DFT results

PtSSe(Se-Pt-S)/SnS2 on sliding AbC AbC → AbC BcA, PtSSe on top and its atoms listed from the bottom, registry given bottom first, anions in caps, strained to a shared lattice constant a; optB86b-vdW (remark: not checked against measurements; sensitive to the choice of valence shells); interlayer binding energy (in AbC BcA stacking) 21.45 meV/Å²; sliding barrier (out of AbC BcA stacking) 22.53 meV per unit cell; sliding barrier per area (out of AbC BcA stacking) 1.956 meV/Å²; sliding barrier (out of AbC AbC stacking) 18.65 meV per unit cell; peak interlayer shear stress (out of AbC BcA stacking) 446 MPa